Computed values

| formula | space group | case | functional | result |
|---|---|---|---|---|
| SnTi4C2P | No. 187 | Ti-site Sc (Sc_Ti) (site 2 of 2), sublattice concentration 1/16 | GGA-PBEsol | substitution energy 0.33 eV |
| Hf2Pd3In | P-3m1 | Al substituting for In, 1 in 6 | r²SCAN | substitution energy -0.43 eV |
| (11-20) Pd2PtGe4 surface | No. 166 | 3.9 Å slab | r²SCAN | DOS near E_F (about ±0.2 eV) 0.582 states/eV per atom |
| GePtO4 | Cmmm | - | SevenNet-0 (machine-learned potential) | mean atomic volume 10.7 Å³/atom |